Computed values

Mg3CdTe4 (P-43m), interstitial Zn, an ordered alloy | r2SCAN+rVV10 with HSE06 band edges (remark: a lower state may be missing; spin-orbit coupling matters here, and is left out; the host's gap may be too narrow) | ε(0/2+) − Ev: 1.63 eV | Ec − ε(0/2+): 1.13 eV
diamond-cubic Ge (Fd-3m), Se on Ge's site, in its lowest form at each charge | DFT-HSE06 | ε(0/+) − Ev: 0.49 eV | pressure coefficient of ε(+1/0) − EV: 24 meV/GPa | d[EC − ε(+1/0)]/dP: 27 meV/GPa; vs experimental value: Ge (Fd-3m): defect level below the conduction band = 0.28 eV (for Se, 300 K, donor)
rock-salt lead selenide, interstitial C atom (Cᵢ) | DD-RSH-CAM (remark: a lower state may be missing; spin-orbit coupling matters here, and is left out; a charge may not be stable; this method missed its lab check) | ε(2-/0) − Ev: 0.42 eV | Ec − ε(2-/0): 0.11 eV
interstitial Ni atom in amorphous hydrogenated silicon carbonitride, a-SiCN:H, containing 21 at.% H, mean over the most stable site of each cell | HSE06 on r2SCAN geometries (remark: not checked against measurements; the glass is a bond-switching model; the guest binds to a flaw of the glass in some cells; charge or spin leaves the guest in some cells; this method may prefer other sites) | ε(2+/3+) − Ev: 0.25 eV
monoclinic hafnium oxide (P2₁/c), Sn–Mg defect pair (SnHf–MgHf), lowest-energy configuration for each charge state | DFT-r2SCAN (remark: its two charges lie on unlike sites or axes; not checked against measurements) | ε(2-/0) − Ev: 0.58 eV | pressure coefficient of ε(0/-2) − EV: 10 meV/GPa | d[EC − ε(0/-2)]/dP: -5 meV/GPa
Si2CN4 (Aea2), Y on C's site | r2SCAN with HSE06 band edges (remark: less sure for a partly filled d or f shell; the host's gap may be too narrow; this method missed its lab check) | ε(-/0) − Ev: 2.74 eV | Ec − ε(-/0): 3.04 eV
stibnite (antimony trisulfide), vanadium substituting for Sb, Wyckoff position 4c, coordinated by 5 S at an average distance of 2.70 Å | DD-RSH-CAM (remark: less sure for a partly filled d or f shell; this method missed its lab check) | ε(-/0) − Ev: 0.73 eV | Ec − ε(-/0): 1.08 eV
α-quartz silica, Li–C defect pair (Liᵢ–C_Si), lowest-energy configuration for each charge state | DFT-r2SCAN (remark: not checked against measurements) | ε(-/0) − Ev: 4.88 eV | pressure coefficient of ε(0/-1) − EV: 137 meV/GPa | d[EC − ε(0/-1)]/dP: -44 meV/GPa
α-alumina, La–C defect pair (LaAl–CAl), lowest-energy configuration for each charge state | DD-r2SCAN (remark: its two charges lie on unlike sites or axes; not checked against measurements) | ε(0/+) − Ev: 5.40 eV | pressure coefficient of ε(+1/0) − EV: 0 meV/GPa | d[EC − ε(+1/0)]/dP: 50 meV/GPa
one excess Pb atom in hydrogenated a-SiN at 20 at.% H, mean over the most stable site of each cell | DFT-r2SCAN (remark: not checked against measurements; the glass is a bond-switching model; the guest binds to a flaw of the glass in some cells; inside a band) | ε(2+/4+) − Ev: -0.34 eV
beta-silicon nitride (P6₃/m), H–Ti defect pair (Hᵢ–Ti_Si), total magnetic moment 0 μB for q = -1 and 1 μB for q = -2 | DD-r2SCAN | ε(2-/-) − Ev: 4.98 eV | Ec − ε(2-/-): 1.97 eV
wurtzite BeO (P63mc), interstitial Cr | DD-RSH-CAM (remark: a lower state may be missing; less sure for a partly filled d or f shell; the carriers may be the host's own; a charge may not be stable; the host's gap may be too wide; this method missed its lab check) | ε(3+/4+) − Ev: 0.31 eV | Ec − ε(3+/4+): 11.35 eV
Co adsorbed on free-standing monolayer 1T-HfS₂ | rev-vdW-DF2 (remark: depends on the cell's size; such values missed their lab check) | ε(-/0) − Ev: 1.05 eV | Ec − ε(-/0): 0.17 eV | Fermi-level position of the 0/-1 charge-state transition, with the vacuum level as zero: -5.47 eV
normal spinel magnesium aluminate, Ce substituting for Al (CeAl) | DFT-HSE06 (remark: less sure for a partly filled d or f shell; a charge may not be stable; the host's gap may be too narrow; not checked against measurements) | ε(-/0) − Ev: 7.09 eV | Ec − ε(-/0): 0.09 eV
B-tantalum pentoxide, Be substituting for Ta (BeTa) | DD-RSH-CAM (remark: the carriers may be the host's own; a charge may not be stable) | ε(2+/3+) − Ev: 1.34 eV | Ec − ε(2+/3+): 4.30 eV
monoclinic zirconia, Cl substituting for O (ClO), 3-fold Zr-coordinated O site, mean distance 2.09 Å, total magnetic moment 0 μB for q = +1 and 1 μB for q = 0 | DFT-r2SCAN (remark: this method missed its lab check) | ε(0/+) − Ev: 4.05 eV | Ec − ε(0/+): 0.11 eV
IGZO (InGaZnO₄) (P2/m), N–Li defect pair (NO–LiZn), cations ordered, O site, first shell of 2 Ga + 2 Zn with mean distance 2.03 Å, m_tot = 2 μB at q = +2 and 1 μB at q = +1, metastable (not lowest-energy) state at q = +2 | DD-r2SCAN (remark: one charge is never the lowest (negative U)) | ε(+/2+) − Ev: 1.50 eV | Ec − ε(+/2+): 2.58 eV
BiSbTe₃ (P2/m), H substituting for Te (HTe), ordered alloy, site 2n, 1 × Sb + 2 × Bi at ⟨d⟩ = 3.04 Å | r2SCAN+rVV10 with HSE06 band edges (remark: an unsure finite-size correction; a lower state may be missing; spin-orbit coupling matters here, and is left out; a charge may not be stable; this method missed its lab check) | ε(-/+) − Ev: 0.40 eV | Ec − ε(-/+): 0.21 eV
B1 lead sulfide, La substituting for Pb (LaPb) | r2SCAN+rVV10 with HSE06 band edges + a hydrogenic model with r2SCAN's band mass (remark: spin-orbit coupling matters here, and is left out; less sure for a partly filled d or f shell; this method missed its lab check) | ε(0/+) − Ev: 0.80 eV | Ec − ε(0/+): 0.00 eV
alpha-calcium fluoride, Er substituting for Ca (ErCa) | DFT-HSE06 (remark: the host's gap may be too narrow; this method missed its lab check; 4f levels left out) | ε(0/+) − Ev: 8.91 eV | Ec − ε(0/+): 0.54 eV
rhodium interstitial in amorphous ZrO₂, mean over the most stable site of each cell | HSE06 on r2SCAN geometries (remark: not checked against measurements; a learned potential made the glass) | ε(2+/3+) − Ev: 2.46 eV | ε(+/2+) − Ev: 2.83 eV | ε(0/+) − Ev: 3.61 eV | ε(-/0) − Ev: 3.78 eV
Sb_Bi in free-standing monolayer BiOCl | r2SCAN+rVV10 (remark: such values missed their lab check) | ε(2-/0) − Ev: 3.82 eV | Ec − ε(2-/0): -0.63 eV | Fermi-level position of the 0/-2 charge-state transition, with the vacuum level as zero: -3.89 eV | ε(0/2+) − Ev: 0.61 eV | Ec − ε(0/2+): 2.58 eV | Fermi-level position of the +2/0 charge-state transition, with the vacuum level as zero: -7.10 eV
alpha-SnO (P4/nmm), vacancy of O, net spin 1 μB at charge +1 and 0 μB at charge 0 | DFT-r2SCAN (remark: one charge is never the lowest (negative U); this method missed its lab check) | ε(0/+) − Ev: 0.01 eV | Ec − ε(0/+): 0.36 eV
platinum interstitial in amorphous Si₂N₂O, mean over the most stable site of each cell | PBEsol on r2SCAN geometries (remark: not checked against measurements; a learned potential made the glass; the guest binds to a flaw of the glass in some cells) | ε(0/+) − Ev: 0.00 eV | ε(-/0) − Ev: 2.65 eV
rutile SnO2 (P42/mnm), vanadium (V, which isn't a vacancy) on Sn's site, net spin 1 μB at charge 0 and 2 μB at charge -1 | HISS (remark: this method missed its lab check) | ε(-/0) − Ev: 2.89 eV | Ec − ε(-/0): 1.16 eV
rhombohedral bismuth telluride, Ta substituting for Bi (TaBi) | r2SCAN+rVV10 with HSE06 band edges (remark: spin-orbit coupling matters here, and is left out; less sure for a partly filled d or f shell; a charge may not be stable; this method missed its lab check) | ε(+/2+) − Ev: 0.59 eV | Ec − ε(+/2+): 0.25 eV | ε(0/+) − Ev: 0.76 eV | Ec − ε(0/+): 0.09 eV
Dy2O3 (Ia-3), Fe on Dy's site, on the 8a site with 6 O neighbours at a mean 2.28 Å | DFT-HSE06 (remark: less sure for a partly filled d or f shell; the host's gap may be too narrow; this method missed its lab check) | ε(+/2+) − Ev: 0.65 eV | Ec − ε(+/2+): 4.81 eV | ε(0/+) − Ev: 0.94 eV | Ec − ε(0/+): 4.52 eV | ε(-/0) − Ev: 3.43 eV | Ec − ε(-/0): 2.03 eV
cubic SrTiO3 (Pm-3m), interstitial W | r2SCAN with HSE06 band edges (remark: a lower state may be missing; spin-orbit coupling matters here, and is left out; less sure for a partly filled d or f shell; a charge may not be stable; the host's gap is unsure) | ε(4+/5+) − Ev: 2.71 eV | Ec − ε(4+/5+): 0.62 eV | ε(3+/4+) − Ev: 2.80 eV | Ec − ε(3+/4+): 0.54 eV
c-indium oxide, N–Mg defect pair (NO–MgIn), lowest-energy configuration for each charge state | DFT-r2SCAN (remark: the pair may not be bound; its two charges lie on unlike sites or axes; not checked against measurements) | ε(-/+) − Ev: 1.51 eV | pressure coefficient of ε(+1/-1) − EV: -3 meV/GPa | d[EC − ε(+1/-1)]/dP: 37 meV/GPa
BN (F-43m), C on B's site, net spin 0 μB at charge +1 and 1 μB at charge 0 | HISS (remark: one charge is never the lowest (negative U); this method missed its lab check) | ε(0/+) − Ev: 5.77 eV | Ec − ε(0/+): 0.88 eV
4H-SiC (P63mc), interstitial C next to interstitial H, net spin 1 μB at charge 0 and 0 μB at charge -1, in a metastable form at charge -1 | DFT-r2SCAN (remark: this method missed its lab check) | ε(-/0) − Ev: 2.32 eV | Ec − ε(-/0): 0.29 eV
MgO (Fm-3m), Pb on Mg's site, net spin 1 μB at charge +1 and 0 μB at charge 0 | DFT-r2SCAN (remark: this method missed its lab check) | ε(0/+) − Ev: 2.36 eV | Ec − ε(0/+): 3.33 eV